BaSr2Bi2O6 (I4/mmm) by GGA-PBEsol (remark: without LO-TO splitting) -> ω_max(Γ) 622 cm⁻¹
Zr2PdPtGe2 (Pmc21) by GGA-PBEsol -> calculated density 10.40 g/cc, mean nearest-neighbour (NN) spacing 2.602 Å, a 3.949 Å, lattice constant b 7.671 Å, length of lattice vector c 6.634 Å, average distance from the Zr site to its 15 nearest neighbors 3.083 Å
C4H8N2O2Te (P-1) by rVV10 -> formation energy from the elements -0.1 eV atom⁻¹
LiTaRuSi (F-43m) by PET-OMat-S (machine-learned potential) -> cell volume per atom 14 A^3/atom
Ag2TiWO6 (R3) by CHGNet 0.3.0+D3(BJ) (machine-learned potential) -> cell volume per atom 13 A^3/atom
TaNbCo5Ni (P4/mmm) by LDA -> density of states N(E) averaged over approximately E_F ± 0.2 eV 0.973 states/eV per atom
Sc2SbSe (R-3m) by GGA-PBEsol (remark: without LO-TO splitting) -> ω_max(Γ) 244 cm⁻¹
Ti3N2 (R-3c), cell parameters taken from Zr3N2 by r²SCAN -> mean nearest-neighbour (NN) spacing 2.273 Å, average distance from the Ti site to its 4 nearest neighbors 2.277 Å